First-principles data

Q: What does one-shot HSE06 on r2SCAN+rVV10 orbitals and geometries give for an isolated slab with 6 metal-atom layers built from bulk P42/nmc HfO$_{2}$ in the (101) orientation (indexed on a 3.6 × 3.6 × 5.2 Å cell, bare, doped with 1 Zr for Hf per 45 Å² cell, dopants in the outermost cation layer) (remark: not checked against measurements; the doped film is only metastable; the k-mesh can miss a band edge)?
A: The ionisation energy I for the face near the dopant sites is 7.88 eV, the ionization energy (IE) on the side opposite the dopants is 7.91 eV, the EA (surface nearest the dopants) is 2.10 eV, the electron affinity of the far surface is 2.13 eV and the theoretical energy band gap (counting any surface states) is 5.8 eV.

Q: What does r2SCAN+rVV10 give for a Pca2_1 HfO$_{2}$ (100) slab in vacuum (2 cation layers) (bulk P along [001], 2 surface oxygen per face per 25 Å² cell replaced, each by 2 fluorine atoms) (remark: the same calculation in HSE06 missed its lab check; the k-mesh can miss a band edge)?
A: The bulk-referenced ionization potential (average of the two surfaces) is 9.70 eV.

Task: estimate the r2SCAN+rVV10 result for a free-standing (001) film of 8 cation layers cut from tetragonal (P42/nmc) ZrO2 (indexed on a 3.6 × 3.6 × 5.2 Å cell, with 2 H2O taken up on each face per 26 Å² cell) (remark: the same calculation in HSE06 missed its lab check; it may have no barrier to the lower form; sensitive to the arrangement of H; only metastable; the k-mesh can miss a band edge).
Answer: bulk-referenced ionization potential (average of the two surfaces) 6.86 eV